First-principles data

According to HSE06, Mg on Hf's site next to interstitial Cu in monoclinic HfO2 in P21/c (in its lowest form at each charge) (remark: not checked against measurements) has a relaxation volume for q = -1, EF at the VBM of 5.2 Å³, a relaxation volume of the defect with charge -1, electron chemical potential at the CBM of 5.1 Å³, a dE_f/dε_∥ ((001) biaxial strain, tension positive, charge state -1, EF = E_VBM) of -77 meV/% and a ∂E_form/∂ε for [100] uniaxial loading with free lateral relaxation, tensile strain positive, charge -1, Fermi energy at the VBM of -71 meV/%.
According to HSE06, interstitial Cu in monoclinic ZrO2 in P21/c (in the lowest form on its migration path) (remark: a rival form or path lies close; not checked against measurements) has a relaxation volume for q = +2, EF at the VBM of 7.2 Å³ and a relaxation volume of the defect with charge +2, electron chemical potential at the CBM of 6.0 Å³.
At the HSE06 level, Zn on Si's site in 4H-SiC in P63mc (in its lowest form at each charge) (remark: not checked against measurements) shows a relaxation volume for q = -2, EF at the VBM of 5.9 Å³, a relaxation volume of the defect with charge -2, electron chemical potential at the CBM of 5.1 Å³, a dE_f/dε_∥ ((001) biaxial strain, tension positive, charge state -2, EF = E_VBM) of -90 meV/% and a ∂E_form/∂ε for [100] uniaxial loading with free lateral relaxation, tensile strain positive, charge -2, Fermi energy at the VBM of -35 meV/%.
According to HSE06, the Cu(i) defect in BN in F-43m, No. 216 (in the lowest form on its migration path) (remark: not checked against measurements) has a relaxation volume for q = +1, EF at the VBM of 16.3 Å³ and a relaxation volume of the defect with charge +1, electron chemical potential at the CBM of 16.8 Å³.
According to r²SCAN, N on O's site next to interstitial Cu in α-quartz SiO2 in P3221 (in its lowest form at each charge) (remark: not checked against measurements) has a defect relaxation volume for q = 0 of 16.5 Å³, a dE_f/dε for biaxial strain in the (001) plane, tension positive, q = 0 of -81 meV/%, a lowest slope of formation energy vs. tensile strain among defect orientations, uniaxial stress along [100], charge 0 of -38 meV/% and a strain derivative of the defect formation energy for uniaxial stress along [100] (tensile strain positive), charge state 0, maximum over defect orientations of -31 meV/%.
At the r²SCAN level, the V(C)-V(C) complex in cubic diamond (C) (in its lowest form at each charge) shows a relaxation volume for q = -2, EF at the VBM of -0.1 Å³, a relaxation volume of the defect with charge -2, electron chemical potential at the CBM of -1.8 Å³, a dE_f/dε_∥ ((001) biaxial strain, tension positive, charge state -2, EF = E_VBM) of 6 meV/%, a lowest slope of formation energy vs. tensile strain among defect orientations, uniaxial stress along [110], charge -2, Fermi level at the valence band maximum of -12 meV/% and a formation energy change per unit tensile strain under [110] uniaxial stress, highest value over orientations, q = -2, EF at the valence band maximum of 18 meV/%.
According to RPBE, vanadium (V, which isn't a vacancy) on Ni's site in Ni in Fm-3m (remark: this method missed its lab check) has a trace of the relaxation volume tensor of 1.2 Å³, a rate of change of formation energy with (111) in-plane biaxial tensile strain of -19 meV/% and a formation energy change per unit tensile strain under [100] uniaxial stress of -4 meV/%.
At the GGA-PBEsol level, Be on Co's site in B20 CoSi in P213 (remark: not checked against measurements) shows a trace of the relaxation volume tensor of 0.8 Å³, a rate of change of formation energy with (001) in-plane biaxial tensile strain of -15 meV/% and a formation energy change per unit tensile strain under [100] uniaxial stress of -5 meV/%.
At the r²SCAN level, the Pb(Ga) defect in hexagonal GaN (in its lowest form at each charge) (remark: not checked against measurements) shows a relaxation volume for q = -1, EF at the VBM of 18.9 Å³, a relaxation volume of the defect with charge -1, electron chemical potential at the CBM of 13.2 Å³, a dE_f/dε_∥ ((001) biaxial strain, tension positive, charge state -1, EF = E_VBM) of -292 meV/% and a ∂E_form/∂ε for [100] uniaxial loading with free lateral relaxation, tensile strain positive, charge -1, Fermi energy at the VBM of -98 meV/%.
At the RPBE level, the Cr(Al) defect in B2 RuAl in Pm-3m, No. 221 (remark: not checked against measurements) shows a trace of the relaxation volume tensor of -1.6 Å³, a rate of change of formation energy with (001) in-plane biaxial tensile strain of 20 meV/% and a formation energy change per unit tensile strain under [100] uniaxial stress of 7 meV/%.
At the r²SCAN level, the P(Ga) defect in ZB GaAs (in its lowest form at each charge) (remark: the same atoms are lower as another defect) shows a defect relaxation volume for q = 0 of 0.2 Å³, a dE_f/dε for biaxial strain in the (001) plane, tension positive, q = 0 of -1 meV/%, a lowest slope of formation energy vs. tensile strain among defect orientations, uniaxial stress along [110], charge 0 of -28 meV/% and a strain derivative of the defect formation energy for uniaxial stress along [110] (tensile strain positive), charge state 0, maximum over defect orientations of 26 meV/%.
According to GGA-PBEsol, a substitutional vanadium dopant in α-W (remark: this method missed its lab check) has a trace of the relaxation volume tensor of -2.6 Å³, a rate of change of formation energy with (110) in-plane biaxial tensile strain of 61 meV/% and a formation energy change per unit tensile strain under [100] uniaxial stress of 24 meV/%.
At the GGA-PBEsol level, the V(Co)-Ge(Co) complex in alpha-Co (in the lowest form on its migration path) (remark: a rival form or path lies close; the same calculation in RPBE missed its lab check) shows a trace of the relaxation volume tensor of -1.7 Å³.
According to HSE06, interstitial Mg in diamond cubic Si in Fd-3m (in its lowest form at each charge) has a relaxation volume for q = +2, EF at the VBM of 13.8 Å³, a relaxation volume of the defect with charge +2, electron chemical potential at the CBM of 8.1 Å³, a dE_f/dε_∥ ((001) biaxial strain, tension positive, charge state +2, EF = E_VBM) of -106 meV/% and a ∂E_form/∂ε for [110] uniaxial loading with free lateral relaxation, tensile strain positive, charge +2, Fermi energy at the VBM of -50 meV/%.
At the r²SCAN level, a vacant ruthenium site at a basal (0001) fault of type I1 in Ru in P63/mmc, No. 194 shows a relaxation volume far from the fault of -4.2 Å³.
According to r²SCAN, the Fe(Cu) defect in CuAl2 in I4/mcm, No. 140 (remark: it's magnetic in only some functionals) has a point-defect relaxation volume from a 192-site supercell calculation of -1.7 Å³, a minimum interatomic distance between the defect atom and Cu of 2.42 Å, a Q_Bader(Fe), defect atom of -3.09 e and an on-site magnetic moment of the Fe point defect, component along the net moment of the supercell of 1.44 μB.
At the r²SCAN level, one Cl atom captured by the N monovacancy in TiN in Fm-3m, No. 225 (Cl next to 6 Ti and 12 N) (remark: rough, from a coarse k-mesh) shows a trace of the relaxation volume tensor of 12.8 Å³.
According to HSE06, the H(i)-V(O) complex in alpha-Al2O3 (in its lowest form at each charge) (remark: not checked against measurements) has a relaxation volume for q = -1, EF at the VBM of 4.6 Å³, a relaxation volume of the defect with charge -1, electron chemical potential at the CBM of -3.6 Å³, a dE_f/dε_∥ ((001) biaxial strain, tension positive, charge state -1, EF = E_VBM) of -285 meV/%, a lowest slope of formation energy vs. tensile strain among defect orientations, uniaxial stress along [100], charge -1, Fermi level at the valence band maximum of -160 meV/% and a formation energy change per unit tensile strain under [100] uniaxial stress, highest value over orientations, q = -1, EF at the valence band maximum of -15 meV/%.
At the RPBE level, the V(Si)-P(Si) complex in fluorite-type CoSi2 in Fm-3m, No. 225 (in the lowest form on its migration path) (remark: not checked against measurements) shows a trace of the relaxation volume tensor of -6.1 Å³.
According to HSE06, the C(Si) defect in zincblende SiGe in F-43m, No. 216 (an ordered alloy, in its lowest form at each charge) (remark: the same atoms are lower as another defect; not checked against measurements) has a defect relaxation volume for q = 0 of -23.1 Å³, a dE_f/dε for biaxial strain in the (001) plane, tension positive, q = 0 of 158 meV/% and a ∂E_form/∂ε for [110] uniaxial loading with free lateral relaxation, tensile strain positive, charge 0 of 76 meV/%.
At the HSE06 level, the C(i) defect in rocksalt MgO (in the lowest form on its migration path) (remark: not checked against measurements) shows a defect relaxation volume for q = 0 of 17.9 Å³.
At the r²SCAN level, the V(In)-Ti(In) complex in bixbyite In2O3 in Ia-3, No. 206 (in its lowest form at each charge) (remark: not checked against measurements) shows a relaxation volume for q = -2, EF at the VBM of -2.3 Å³, a relaxation volume of the defect with charge -2, electron chemical potential at the CBM of -13.1 Å³, a lowest (most negative or least positive) strain derivative of the formation energy among defect orientations, (001) biaxial tension, charge state -2, Fermi level at the valence band maximum of -26 meV/%, a largest (most positive) strain derivative of the formation energy among defect orientations, (001) biaxial tension, charge state -2, Fermi level at the valence band maximum of 60 meV/%, a lowest slope of formation energy vs. tensile strain among defect orientations, uniaxial stress along [110], charge -2, Fermi level at the valence band maximum of -24 meV/% and a formation energy change per unit tensile strain under [110] uniaxial stress, highest value over orientations, q = -2, EF at the valence band maximum of 44 meV/%.
According to r²SCAN, the Ta(Si) defect in Ta2Si in I4/mcm, No. 140 has a point-defect relaxation volume from a 192-site supercell calculation of 10.3 Å³, a minimum interatomic distance between the defect atom and Si of 2.56 Å and a Q_Bader(Ta), defect atom of -0.57 e.
According to r²SCAN, chlorine displaced off-center from the ruthenium lattice site in Al3 Ru2 in I4/mmm has a point-defect relaxation volume from a 245-site supercell calculation of 12.0 Å³, a minimum interatomic distance between the defect atom and Al of 2.37 Å, an off-center displacement of the Cl defect atom of 0.68 Å and a Q_Bader(Cl), defect atom of -1.18 e.
According to DD-r²SCAN, a vanadium atom occupying a Ti lattice site in anatase (TiO2) (in its lowest form at each charge) (remark: not checked against measurements) has a relaxation volume for q = +1, EF at the VBM of -1.9 Å³, a relaxation volume of the defect with charge +1, electron chemical potential at the CBM of -2.2 Å³, a dE_f/dε_∥ ((001) biaxial strain, tension positive, charge state +1, EF = E_VBM) of 52 meV/% and a ∂E_form/∂ε for [100] uniaxial loading with free lateral relaxation, tensile strain positive, charge +1, Fermi energy at the VBM of 21 meV/%.
According to GGA-PBEsol, the Ge(i) defect in cubic Y2O3 in Ia-3, No. 206 (in the lowest form on its migration path) (remark: a rival form or path lies close; not checked against measurements) has a defect relaxation volume for q = 0 of 17.6 Å³.
At the r²SCAN level, S(i) migration in NiSi in Pnma, No. 62 (at rest S takes a site of Ni and pushes that atom out, at the highest saddle for diffusion in three dimensions, S next to 3 Ni and 3 Si, host Ni displaced off the lattice sites) (remark: rough, from a coarse k-mesh) shows a trace of the relaxation volume tensor of 22.4 Å³.
According to DD-r²SCAN, Ti on Si's site in beta-Si3N4 in P63/m (in its lowest form at each charge) (remark: not checked against measurements) has a relaxation volume for q = -1, EF at the VBM of 9.8 Å³ and a relaxation volume of the defect with charge -1, electron chemical potential at the CBM of 7.6 Å³.
At the HSE06 level, the H(i) defect in cubic BAs in F-43m, No. 216 (in its lowest form at each charge) (remark: not checked against measurements) shows a defect relaxation volume for q = 0 of 8.7 Å³, a dE_f/dε for biaxial strain in the (001) plane, tension positive, q = 0 of -120 meV/%, a lowest slope of formation energy vs. tensile strain among defect orientations, uniaxial stress along [110], charge 0 of -107 meV/% and a strain derivative of the defect formation energy for uniaxial stress along [110] (tensile strain positive), charge state 0, maximum over defect orientations of -10 meV/%.
At the GGA-PBEsol level, the Li(i) defect in cassiterite (SnO2) (in the lowest form on its migration path) (remark: not checked against measurements) shows a relaxation volume for q = +1, EF at the VBM of 4.4 Å³ and a relaxation volume of the defect with charge +1, electron chemical potential at the CBM of 13.0 Å³.
At the r²SCAN level, the H(i)-N(O) complex in β-Ga2O3 in C2/m, No. 12 (in its lowest form at each charge) (remark: the pair may not be bound; not checked against measurements) shows a relaxation volume for q = +2, EF at the VBM of 5.8 Å³, a relaxation volume of the defect with charge +2, electron chemical potential at the CBM of 20.3 Å³, a dE_f/dε_∥ ((001) biaxial strain, tension positive, charge state +2, EF = E_VBM) of -234 meV/% and a ∂E_form/∂ε for [100] uniaxial loading with free lateral relaxation, tensile strain positive, charge +2, Fermi energy at the VBM of -113 meV/%.
According to r²SCAN, the Co(i) defect in w-AlN (in the lowest form on its migration path) (remark: not checked against measurements) has a relaxation volume for q = +1, EF at the VBM of 8.5 Å³ and a relaxation volume of the defect with charge +1, electron chemical potential at the CBM of 15.3 Å³.